Calculated properties

Task: estimate the r2SCAN meta-GGA result for an O₂ molecule at an interstitial site in amorphous InGaZnO with an In:Ga:Zn ratio of 1:1:4 (at a site beside a void where it rests at charge 0 as a triplet O2 molecule, with O bonded to Zn at 2.41 Å, and O bonded to Zn at 2.22 Å, Fermi level at the conduction band minimum, against O2 gas) (remark: a learned potential made the glass; not checked against measurements, and a related check on crystals missed; without dispersion; one site in one model).
Answer: formation energy (charge 0) 0.23 eV, formation energy (charge -1) -0.29 eV and formation energy (charge -2) -0.08 eV

Task: estimate the DFT (PBEsol) result for the band of the wag of CH2 bonded to C and N (mixed with the umbrella of CH3 bonded to C; 2 modes per cell) at the reacting site after the step N-H* + Hf(NEtMe)4 → N-Hf(NEtMe)3* + HNEtMe on β-Si3N4(0001) with 6.0 NH2 and 6.0 NH per nm² (1.5 nm² cell) (remark: not checked against measurements; the product may have lower forms; rough, from few k-points).
Answer: infrared intensity (per cell, summed over both in-plane directions) 51 km/mol

Task: estimate the RPBE result for a Si dangling bond backed by three C near the nitrided SiO₂/4H-SiC interface on the polar faces (0.7 Å into the 4H-SiC from interface 1, the Si face, (0001), of 4H-SiC against nitrided SiO2, total charge 0, reaction: Si• + H2 → Si-H + H) (remark: one path at one site in one model; the end was held apart, and is no minimum; the same calculation in HSE06 missed its lab check).
Answer: reaction energy (final less initial state) 0.73 eV

Q: What does CCSD(T)//ωB97X-D3(BJ) give for electron ionization of gaseous YCl₃(OH₂) with neutral loss of YCl₃ to leave H₂O⁺ and 2 free electrons (remark: not checked against measurements)?
A: The thermochemical threshold energy at 0 K is 13.75 eV.